Computed values

compound & space group & case & theory & remark & result \\
\hline
β-stannous fluoride & P2₁2₁2₁ & (001) surface, 8.2 Å film & GGA-PBEsol & - & mean distance to the nearest neighbour 2.073 Å; distance between the film's outermost nuclei 6.989 Å; shortest distance between two atoms 2.071 Å \\
titanium monosilicide & - & film, in (010) orientation,, about 9 Å thick, with Al for the outermost Si & GGA-PBE & - & mean distance to the nearest neighbour 2.509 Å; height between the outermost atoms 7.931 Å; distance from a replaced site to the nearest atom of the rest of the film 2.610 Å \\
MnHgSeTe & P3m1 & (11-20) surface, 4.4 Å film & GGA-PBEsol & not the ground state & mean distance to the nearest neighbour 2.522 Å; distance between the film's outermost nuclei 2.820 Å; shortest distance between two atoms 2.427 Å \\
tetragonal indium bismuthide & P4/nmm & (100) surface, 12.2 Å film & GGA-PBEsol & - & mean distance to the nearest neighbour 3.094 Å; distance between the film's outermost nuclei 9.633 Å; shortest distance between two atoms 3.050 Å \\
orthorhombic IrWO₄ & Cmmm & (100) surface, 6.5 Å film & GGA-PBEsol & - & mean distance to the nearest neighbour 1.925 Å; distance between the film's outermost nuclei 6.281 Å; shortest distance between two atoms 1.800 Å \\
orthorhombic AgAu₂Zr₅Hf & Fmm2 & (100) surface, 6.9 Å film & r²SCAN & - & mean distance to the nearest neighbour 2.857 Å; distance between the film's outermost nuclei 4.761 Å; shortest distance between two atoms 2.738 Å \\
monoclinic TeSe & C2 & (100) surface, 22.0 Å film & GGA-PBE & - & mean distance to the nearest neighbour 2.580 Å; distance between the film's outermost nuclei 20.32 Å; shortest distance between two atoms 2.467 Å \\
tetragonal silver gallium sulfide & - & (110) surface, 6.1 Å film & GGA-PBE & - & mean distance to the nearest neighbour 2.306 Å; distance between the film's outermost nuclei 4.856 Å; shortest distance between two atoms 2.188 Å \\
AuMg & - & film, in (110) orientation,, about 9 Å thick, with Zn for the outermost Mg & GGA-PBEsol & - & mean distance to the nearest neighbour 2.730 Å; height between the outermost atoms 6.746 Å; distance from a replaced site to the nearest atom of the rest of the film 2.742 Å \\
orthorhombic IrRuGe₂ & Pmn2₁ & (010) surface, 5.9 Å film & GGA-PBEsol & - & mean distance to the nearest neighbour 2.491 Å; distance between the film's outermost nuclei 5.023 Å; shortest distance between two atoms 2.473 Å \\
trigonal CdMgSe₂ & P3m1 & (11-20) surface, 6.5 Å film & GGA-PBE & - & mean distance to the nearest neighbour 2.568 Å; distance between the film's outermost nuclei 4.706 Å; shortest distance between two atoms 2.521 Å \\
anatase titanium dioxide & I4₁/amd & (110) surface, 4.0 Å film & DFT-LDA & - & mean distance to the nearest neighbour 1.816 Å; distance between the film's outermost nuclei 2.776 Å; shortest distance between two atoms 1.779 Å \\
tetragonal Al₃PtCoNi & P4mm & (110) surface, 8.1 Å film & GGA-PBE & - & mean distance to the nearest neighbour 2.480 Å; distance between the film's outermost nuclei 6.404 Å; shortest distance between two atoms 2.381 Å \\
hexagonal boron phosphide & P6₃/mmc & atomically thin sheet, 2 layers & rVV10 & - & mean distance to the nearest neighbour 1.858 Å; height between the outermost atoms 3.741 Å; mean spacing of the layers 3.741 Å \\
monoclinic Ge₂SiN₄ & P2₁/m & (010) surface, 6.0 Å film & DFT-LDA & - & mean distance to the nearest neighbour 1.723 Å; distance between the film's outermost nuclei 5.072 Å; shortest distance between two atoms 1.621 Å \\
tetragonal CuBiSeO & P4/nmm & (100) surface, 7.9 Å film & GGA-PBE & - & mean distance to the nearest neighbour 2.290 Å; distance between the film's outermost nuclei 6.088 Å; shortest distance between two atoms 2.138 Å \\